{"formula": "thortveitite-type scandium pyrogermanate", "case": "+1.5% equibiaxial strain in (100)", "xc": "optB88-vdW", "energy relative to the unstrained structure [meV atom⁻¹]": 3.329, "avg. in-plane stress (+ = tension) [GPa]": 2.796}
{"formula": "orthorhombic sulfur (S)", "sg": "C2221", "case": "+1.5% equibiaxial strain in (001)", "xc": "PET-OMAD-S+D3(BJ) (machine-learned potential)", "energy relative to the unstrained structure [meV atom⁻¹]": 0.977, "avg. in-plane stress (+ = tension) [GPa]": 0.486}
{"formula": "montroydite (HgO)", "sg": "Pnma", "case": "+2.25% shear strain between [100] and [001]", "xc": "rVV10", "energy relative to the unstrained structure [meV atom⁻¹]": 0.225, "shear stress [GPa]": 0.188}
{"formula": "rocksaline MgMoN2", "case": "strained +2.25% in shear between [0001] and [11-20]", "xc": "PBEsol", "energy relative to the unstrained structure [meV atom⁻¹]": 2.715, "shear stress [GPa]": 4.035}
{"formula": "monoclinic K2ThCu2S4", "sg": "C2/m", "case": "ε_biax = +1.5% in the (100) plane, all other strains zero", "xc": "PBEsol", "energy relative to the unstrained structure [meV atom⁻¹]": 2.937, "avg. in-plane stress (+ = tension) [GPa]": 1.346}
{"formula": "rhombohedral Mg4ZnSe5", "sg": "R3m", "case": "ε_[1-100] = +1.5%, uniaxial", "xc": "SevenNet-l3i5 (machine-learned potential)", "energy relative to the unstrained structure [meV atom⁻¹]": 0.957, "uniaxial normal stress (compression negative) [GPa]": 0.794}
{"formula": "rhombohedral Mg2AlGa3O8", "sg": "R-3m", "case": "strained +4.5% in shear between [11-20] and [1-100]", "xc": "PBEsol+D3", "energy relative to the unstrained structure [meV atom⁻¹]": 5.983, "shear stress [GPa]": 4.147}
{"formula": "orthorhombic WAlO4", "sg": "Cmmm", "case": "+1% equibiaxial strain in (001)", "xc": "PET-OMAD-S (machine-learned potential)", "energy relative to the unstrained structure [meV atom⁻¹]": 3.079, "avg. in-plane stress (+ = tension) [GPa]": 4.840}
{"formula": "orthorhombic RuAsP", "sg": "Pmn21", "case": "+2% equibiaxial strain in (001)", "xc": "r2SCAN", "energy relative to the unstrained structure [meV atom⁻¹]": 15.49, "avg. in-plane stress (+ = tension) [GPa]": 7.756}
{"formula": "LaYTa2O8", "sg": "P2", "case": "-2.4% biaxial strain in the (001) plane", "xc": "r2SCAN", "energy relative to the unstrained structure [meV atom⁻¹]": 12.12, "avg. in-plane stress (+ = tension) [GPa]": -6.447}
{"formula": "trigonal MgZn2SeTe2", "sg": "P3m1", "case": "ε_[0001] = +1.2%, uniaxial", "xc": "revTPSS", "energy relative to the unstrained structure [meV atom⁻¹]": 0.524, "uniaxial normal stress (compression negative) [GPa]": 0.852}
{"formula": "A15 Ta3Sn", "case": "ε_[111] = -0.5%, uniaxial", "xc": "r2SCAN-L", "remark": "doubtful: the k-mesh, or the interpolation on it, may be too coarse", "energy relative to the unstrained structure [meV atom⁻¹]": -0.041, "uniaxial normal stress (compression negative) [GPa]": 0.167}
{"formula": "rhombohedral Ga3Al2P2Sb3", "sg": "R3m", "case": "strained +2.25% in shear between [11-20] and [1-100]", "xc": "r2SCAN", "energy relative to the unstrained structure [meV atom⁻¹]": 1.750, "shear stress [GPa]": 0.984}
{"formula": "rhombohedral Li4AgCl5", "sg": "R3m", "case": "ε_[1-100] = -1%, uniaxial", "xc": "r2SCAN", "energy relative to the unstrained structure [meV atom⁻¹]": 0.133, "uniaxial normal stress (compression negative) [GPa]": -0.194}
{"formula": "ZnCdSSe", "sg": "Cm", "case": "+1% biaxial strain in the (001) plane", "xc": "r2SCAN", "energy relative to the unstrained structure [meV atom⁻¹]": 1.248, "avg. in-plane stress (+ = tension) [GPa]": 0.825}
{"formula": "B1 magnesium selenide", "case": "ε_[111] = -0.75%, uniaxial", "xc": "PBEsol", "energy relative to the unstrained structure [meV atom⁻¹]": 0.396, "uniaxial normal stress (compression negative) [GPa]": -0.796}
{"formula": "monoclinic tungsten trifluoride (WF3)", "sg": "C2/m", "case": "ε_biax = +2.4% in the (001) plane, all other strains zero", "xc": "r2SCAN+rVV10", "energy relative to the unstrained structure [meV atom⁻¹]": 14.79, "avg. in-plane stress (+ = tension) [GPa]": 7.975}
{"formula": "PoGa2S4", "sg": "I4/m", "case": "+2.4% biaxial strain in the (001) plane", "xc": "PBEsol", "energy relative to the unstrained structure [meV atom⁻¹]": 2.848, "avg. in-plane stress (+ = tension) [GPa]": 0.748}
{"formula": "rhombohedral Ga3AlP2As2", "sg": "R3m", "case": "+3% equibiaxial strain in (11-20)", "xc": "GFN1-xTB (tight binding)", "energy relative to the unstrained structure [meV atom⁻¹]": 15.81, "avg. in-plane stress (+ = tension) [GPa]": 3.585}
{"formula": "tetragonal InAlSb2", "sg": "P-4m2", "case": "+1.6% equibiaxial strain in (001)", "xc": "r2SCAN", "energy relative to the unstrained structure [meV atom⁻¹]": 3.694, "avg. in-plane stress (+ = tension) [GPa]": 1.132}
{"formula": "Ge7Si", "sg": "Cm", "case": "+4.5% shear strain between [100] and [010]", "xc": "LDA", "energy relative to the unstrained structure [meV atom⁻¹]": 6.058, "shear stress [GPa]": 1.898}
{"formula": "tetragonal Y3Ru2Ni", "sg": "P4/mmm", "case": "-1% equibiaxial strain in (110)", "xc": "LDA", "energy relative to the unstrained structure [meV atom⁻¹]": 2.326, "avg. in-plane stress (+ = tension) [GPa]": -2.037}
{"formula": "Cs2Y2S3Te", "sg": "P3m1", "case": "-1.5% biaxial strain in the (0001) plane", "xc": "MACE-MPA-0 (machine-learned potential)", "energy relative to the unstrained structure [meV atom⁻¹]": 3.403, "avg. in-plane stress (+ = tension) [GPa]": -1.165}
{"formula": "trigonal AlBPSb", "sg": "P3m1", "case": "+2% equibiaxial strain in (0001)", "xc": "PBEsol+SOC", "energy relative to the unstrained structure [meV atom⁻¹]": 10.08, "avg. in-plane stress (+ = tension) [GPa]": 4.058}